DFT results

Within DFT-r2SCAN, Cu2SiSeTe2 [#36] is found to have an effective mass of electrons of 0.44 m_e. Within rev-vdW-DF2, RbK2NaI4 [#10] is found to have an effective mass of electrons of 0.30 m_e. InGa4Al3As8 [#160] was studied in DFT-PBEsol, where its effective mass of electrons equals 0.04 m_e. Within DFT-PBEsol, Al3BAs2P2 [#42] is found to have an effective mass of electrons of 0.33 m_e. B5As2Sb3 [Imm2] was studied in DFT-r2SCAN, where its effective mass of electrons equals 0.29 m_e. Within v2-sregTM, Al5P3Sb2 [#160] is found to have an effective mass of electrons of 0.35 m_e. MgCd2ZnS4 [Pm] was studied in rMS-RPBEl, where its effective mass of electrons equals 0.20 m_e. Sr2HfSnO6 [#12] was studied in DFT-PBEsol, where its effective mass of electrons equals 0.38 m_e. Sr3In2O6 [#139] was studied in MS-B86bl, where its effective mass of electrons equals 0.31 m_e. ScAg2GaS4 [#82] was studied in DFT-r2SCAN, where its effective mass of electrons equals 0.92 m_e. Zn3Zr2TiN6 [#12] was studied in AM05, where its effective mass of electrons equals 0.81 m_e. Within LDA+U, Pb2ZnO2Cl2 [#12] is found to have an effective mass of electrons of 0.43 m_e.